Calculations on YO(OH) in Pnma, #62 with r2SCAN+rVV10 yield a cell volume per atom of 10.7 Å^3/atom.
Calculations on EuCd2As2 in P-3m1, #164 with r2SCAN+rVV10 yield a cell volume per atom of 24.6 Å^3/atom.